Computed values

| Crystal | Symmetry | Case | Functional | Remark | Specific surface energy [J/m^2] |
|---|---|---|---|---|---|
| LiSrP | P63/mmc | (0001) surface, ending in half a plane of Sr over LiP | r²SCAN | The ionisation energy lies outside the usual range, so it may be wrong | 0.92 |